monoclinic In₄Al₃GaN₂As₆ (Cm) | r2SCAN meta-GGA | formation energy: -0.42 eV per atom
trigonal Ta₂W (P3̄m1), (101̄0) face, 7.9 Å film | HSE06 hybrid DFT | calculated band-gap energy: 0.00 eV
Ti3AlC (Pm-3m), Mg substituting for Al, 1 in 8 | DFT (PBEsol) | DOS within ~0.4 eV of E_F: 0.636 states/eV per atom
orthorhombic InBPAs (Pmm2), point defect P_B⁰, 32-atom cell, from the pure elements | DFT-LDA (remark: doubtful: it includes the strain energy of another functional's geometry) | E_form: -0.04 eV
rhombohedral Sn₂Ge₂SeTe₃ (R3m), point defect Va_Se⁰, 32-atom cell, from the pure elements | DFT (PBEsol) | E_form: 2.32 eV
Mo2Ga2C (P63/mmc) | DFT (PBEsol) | formation energy: -0.20 eV per atom
rhombohedral BaIrRhCu (R3m), point defect Ru_Ir, 1 in 8 | DFT (PBEsol) | DOS within ~0.4 eV of E_F: 0.867 states/eV per atom | DOS spin polarization near E_F: -5.26 % | largest atomic spin magnetic moment: 0.863 Bohr magnetons
trigonal Sr₆AgCu (P3̄1c), point defect Pt_Ag, 1 in 4 | r2SCAN meta-GGA | cell parameter a: 7.613 angstrom | c-axis length: 14.49 angstrom | average distance from the dopant site to its 6 nearest neighbors: 3.007 angstrom | ΔV/V (per-atom volumes): -1.263 %
N2SI2 (P21/c) | HSE06+D3(BJ) | calculated band-gap energy: 2.68 eV
orthorhombic LuScO₃ (Pnma), (100) face, 11.3 Å film | r2SCAN meta-GGA | electron affinity χ: 2.40 eV
tetragonal TiNb₂Ga₂ (P4/mbm) | optB88-vdW (remark: doubtful: it includes the strain energy of another functional's geometry) | formation energy: -0.34 eV per atom
tetragonal Co₈Pt (I4/mmm) | HSEsol (remark: doubtful: the cells may be in different spin or electronic states, so their differences needn't come from the stated change) | DOS within ~0.4 eV of E_F: 0.424 states/eV per atom | DOS spin polarization near E_F: -61.29 % | largest atomic spin magnetic moment: 2.072 Bohr magnetons
monoclinic Co₅Pd₂ (C2/m) | PBEsol+SOC | calculated band-gap energy: 0.00 eV
tetragonal Pd₅Zn₄Al (P4/mmm), (110) face, 4.4 Å film | HSE06 hybrid DFT | DOS within ~0.2 eV of E_F: 0.341 states/eV per atom
orthorhombic KNaO (Cmmm) | r2SCAN meta-GGA | volume: 20.6 Å^3/atom
tetragonal Y₂PdGa (P4/mmm), (110) face, 9.9 Å film | r2SCAN meta-GGA | mean nearest-neighbour (NN) spacing: 2.929 angstrom | slab thickness d between the centres of the outermost atoms: 7.665 angstrom | minimum distance between any two atoms: 2.802 angstrom
cubic MnRuNiAl (F4̄3m), (110) face, 6.2 Å film | PBEsol+DMFT | max. long-lived d moment (PM state): 3.785 Bohr magnetons | highest instantaneous on-site magnetic moment of the d electrons: 3.906 Bohr magnetons
orthorhombic Y₇PbN₈ (Fmmm), close pair | r2SCAN meta-GGA (remark: doubtful) | pair binding energy (negative = bound): -0.016 eV
monoclinic InGa₅AlSb₇ (Cm), point defect Va_Sb⁰ (site 7 of 7), 42-atom cell, from the pure elements | DFT (PBEsol) (remark: doubtful) | E_form: 2.68 eV
SrTl (Pm-3m), (110) surface, 17.0 Å film | rMS-RPBEl | DOS within ~0.2 eV of E_F: 0.676 states/eV per atom
monoclinic V₃Mo₈ (C2/m), (100) face, 14.1 Å film | r²SCAN+SOC | DOS within ~0.2 eV of E_F: 0.721 states/eV per atom
Si3Ge2Sn (Cm), (010) surface, 6.0 Å film, hydrogen-capped | vdW-DF2 | ionization potential (IP): 5.09 eV
trigonal RuCoCu₂Al₆ (P3m1) | AM05 | DOS within ~0.4 eV of E_F: 0.398 states/eV per atom
rhombohedral Ba₆Ga₅N (R3̄c) | DFT (PBEsol) | formation energy: -0.51 eV per atom
monoclinic V₅Al₂ (C2/m), (100) face, 9.1 Å film | DFT (PBEsol) | electron work function: 3.95 eV
hexagonal La₂Rh₃Ge (P6₃/mmc), (101̄0) face, 14.6 Å film | rev-vdW-DF2 | calculated band-gap energy: 0.00 eV
rhombohedral Ba₂PdSe (R3̄m) | r2SCAN meta-GGA | direction-averaged hole mass m_h (harmonic mean): 0.450 m_e
rhombohedral NbMoCo₄ (R3̄m), point defect Va_Mo⁰, 36-atom cell, from the pure elements | r2SCAN meta-GGA (remark: doubtful) | E_form: 2.78 eV
hexagonal GaAl₂C (P6₃/mmc), (101̄0) face, 5.3 Å film | GAM | electron work function: 3.81 eV
tetragonal PbSn₄S₅ (I4), (100) face, 4.6 Å film | HSE06 hybrid DFT | calculated min. direct gap: 1.070 eV
hexagonal CaYPt₄In₂ (P6̄m2), (112̄0) face, 9.1 Å film | HSE06 hybrid DFT (remark: doubtful: it includes the strain energy of another functional's geometry) | γ_surf: 1.17 J/m²
rhombohedral HgZn₄STe₄ (R3m), (112̄0) face, 8.5 Å film | rev-vdW-DF2 | ionization potential (IP): 5.42 eV